Simulation summary

rhombohedral Ba₂GaAl in R3m / r²SCAN+rVV10 / density of states at the Fermi energy 0.39 per eV per atom / bare Sommerfeld coefficient 3.68 mJ/(mol K²)
Ba4AuO in I41/a / r2SCAN / density of states at the Fermi energy 0.47 per eV per atom / bare Sommerfeld coefficient 6.72 mJ/(mol K²)